Calculated properties

We ran DFT (PBE) on Mn₃Ta₃Sb₂ (Pmm2, no. 25) ((010) in-plane biaxial strain of +2.4%, no out-of-plane cell relaxation) and found that its average distance from each atom to its closest neighbor is 2.645 angstrom, its minimum distance from Sb to its nearest neighbors is 2.795 angstrom and its maximum first-shell bond length around antimony is 3.043 angstrom.
We ran DFT (PBE) on TiCrAlC (P-3m1) (+2% biaxial strain in the (0001) plane, other dimensions held) and found that its average distance from each atom to its closest neighbor is 2.216 angstrom, its minimum distance from Cr to its nearest neighbors is 2.011 angstrom and its maximum first-shell bond length around chromium is 2.011 angstrom.
When Co₂Mn₂ZrCa (Imm2, no. 44) ((001) in-plane biaxial strain of +2%, no out-of-plane cell relaxation) is calculated with DFT (PBEsol), the average distance from each atom to its closest neighbor is 2.593 angstrom, the minimum distance from Zr to its nearest neighbors is 2.814 angstrom and the maximum first-shell bond length around zirconium is 3.123 angstrom.
When antimony tritelluride (Sb₂Te₃) (R3̄m, no. 166) (under uniaxial strain of +1.5% in the [112̄0] direction, other dimensions fixed) is calculated with PBE+D3(BJ), the average distance from each atom to its closest neighbor is 3.036 angstrom, the minimum distance from Sb to its nearest neighbors is 3.007 angstrom and the maximum first-shell bond length around antimony is 3.166 angstrom.